DFT results

| compound | case | theory | Si–Si distance for the bond formed in the reaction, in the product [Å] | H–Si distance for the bond formed in the reaction, in the product [Å] |
|---|---|---|---|---|
| otherwise H-covered Si(001)-2×1 | reaction SiH2Cl2(g) → SiHCl2* + H* (dissociative adsorption) at the two atoms of one dimer (bare Si and bare Si), 2.36 nm² cell | r2SCAN+rVV10 | 2.33 | 1.49 |